Simulation summary

[r²SCAN] Sc3MgB8 (P6/mmm, hexagonal): magnetization M = 0.0 Bohr magnetons per atom
[r²SCAN+U] VWO4 (Pc, monoclinic): K0 = 171 GPa
[r²SCAN] Mg3GeSe4 (Cmmm): crystallographic density Dx = 4.53 g/cm3, E_hull (compound itself excluded from the hull) = 70 meV per atom, cohesive energy = 3.49 eV per atom
[r²SCAN] K2InGaS4 (C2/c, monoclinic): K0 = 30 GPa
[r²SCAN] Na2PdH4 (P42/mnm, tetragonal): K0 = 24 GPa
[r²SCAN+U] Ho3Ni2TaO9 (P21/c): shear modulus G = 85 GPa, Young's modulus (Y) = 221 GPa
[r²SCAN+U] VO2F (Pmm2, orthorhombic): volume per atom = 14 Å³ per atom
[r²SCAN+rVV10] Ba3PdO4 (Pnma, orthorhombic): E_f = -2.3 eV per atom
[r²SCAN] K2Ge2S5·H2O (P1, triclinic): magnetization M = 0.0 Bohr magnetons per atom
[Boltzmann equation in the hybrid HSE06] ZnB2O4 (I-4, tetragonal), temperature: 300: HSE06 lattice thermal conductivity κ_lat at 300 K, averaged over x, y and z = 29.0 W/m·K, LTC in the most thermally resistive direction at 300 K from the phonon Boltzmann equation at the HSE06 level = 28.81 W/m·K, lattice thermal conductivity anisotropy ratio κ_max/κ_min at 300 K (BTE, HSE06) = 1.02, mean relative phonon linewidth at 300 K (BTE, HSE06) = 0.96 %, off-diagonal share of the lattice thermal conductivity at 300 K in an HSE06 BTE calculation = 0.76 %
[r²SCAN] Cs6Rb2HfSnO8 (P1, triclinic): crystallographic density Dx = 5.08 g/cm3, E_hull (compound itself excluded from the hull) = 29 meV per atom, cohesive energy = 4.01 eV per atom
[r²SCAN] Na2CaTi3W3FeCo5As9 (P31m, trigonal): magnetization M = 0.0 Bohr magnetons per atom